| Compound | Space group | Theory | Remark | Formation enthalpy [eV atom⁻¹] | measured |
|---|---|---|---|---|---|
| Mo3S3SeTe2 | Cm, No. 8 | rVV10 | - | -0.62 | - |
| Cd3HgSeS3 | Amm2, No. 38 | WC | - | -0.58 | - |
| Y4TeSSe4 | Cm | DFT (r2SCAN) | - | -2.16 | - |
| BaSrTe2 | R3m, No. 160 | PBEsol+D3(BJ) | doubtful: it includes the strain energy of another functional's geometry | -1.81 | - |
| RuCo2Ag | P3m1, No. 156 | mBEEF | doubtful: it includes the strain energy of another functional's geometry | 0.31 | - |
| La3AuGa2 | P4/mmm, No. 123 | rMS-RPBEl | doubtful: it includes the strain energy of another functional's geometry | -0.65 | - |
| Pt5PdCu4 | P4/mmm, No. 123 | PET-OMat-S (machine-learned potential) | - | -0.11 | - |
| LaNiSnSi | Cmcm, No. 63 | DFT (r2SCAN) | - | -0.77 | - |
| La6GeTe3S2 | C2/m, No. 12 | DFT (r2SCAN) | - | -1.95 | - |
| Ti4NiGe3 | I4/mcm, No. 140 | DFT (r2SCAN) | doubtful | -0.65 | - |
| Pt3O4 | Pm-3n, No. 223 | DFT (r2SCAN) | - | -0.59 | Pt3O4 (phase not stated): formation enthalpy -164 kJ/mol (298 K) |
| CsAgTeS3 | P21/c, No. 14 | r2SCAN+rVV10 | - | -0.59 | - |
| Ba4SiCl4 | C2/m, No. 12 | DFT (PBEsol) | - | -1.85 | - |
| HfTiNiSi2 | Pmc21, No. 26 | DFT (PBEsol) | - | -0.82 | - |
| CaLa2Zn | P4mm, No. 99 | DFT (r2SCAN) | - | -0.12 | - |
| Cu2HgSnSeS3 | Cm, No. 8 | LAK | doubtful: it includes the strain energy of another functional's geometry | -0.38 | - |
| ScHf2N3 | P-3m1, No. 164 | optB86b-vdW | doubtful: it includes the strain energy of another functional's geometry | -2.10 | - |
| Pd3C | P6322, No. 182 | TM | - | 0.15 | - |
| ZnCd3O8 | R-3, No. 148 | MACE-MPA-0 (machine-learned potential) | - | -0.74 | - |
| NbTa4Mo4 | Imm2, No. 44 | DFT (PBEsol) | - | -0.15 | - |
| Mg3MoN3 | Cmcm, No. 63 | DFT (r2SCAN) | - | -0.73 | - |
| MnRu3In4Sn4 | P4, No. 75 | MACE-MPA-0 (machine-learned potential) | - | -0.08 | - |
| TaAu5 | Amm2 | hybrid DFT (HSE06) | doubtful: it includes the strain energy of another functional's geometry | 0.05 | - |
| Ti5In4 | I4/mmm, No. 139 | DFT (PBEsol) | - | -0.15 | - |